Calculated properties

We ran DFT (r2SCAN) on the neutral oxygen self-interstitial (O<sub>i</sub>) in Y<sub>6</sub>In<sub>2</sub>O (#225) (36-atom cell, chemical potentials of the pure elements) and found that its E<sub>form</sub> is -6.91 eV. When Be2CdSe3 (Cc) is calculated with SevenNet-l3i5 (machine-learned potential), the cell volume per atom is 20.9 Å3/atom. We ran PET-OMAD-S (machine-learned potential) on a neutral Si vacancy (site 1 of 3) in SiSn (C2) (30-atom cell, Sn-rich) (remark: doubtful: a label or description may not fit the structure that was computed) and found that its E<sub>form</sub> is 1.67 eV. We ran HSE12 on Sr<sub>2</sub>PdGa<sub>10</sub> (#139) and found that its D(E) averaged from about 0.4 eV below to about 0.4 eV above E<sub>F</sub> is 0.204 states/eV per atom.